Simulation summary

## ThLa₃O₅N (P2₁/m)
r2SCAN results
calculated least direct gap: 2.84 eV

## CoHoC (P4₂/mmc)
r2SCAN results
density: 8.75 g/cm³
energy above competing phases: -52 meV/atom
states at Fermi level: 0.25 per eV per atom

## Ir₂Os (Cmcm)
r²SCAN+rVV10 results
bulk modulus: 408 GPa

## As₆S₅ (P1)
HSE06 results
calculated band gap: 1.9 eV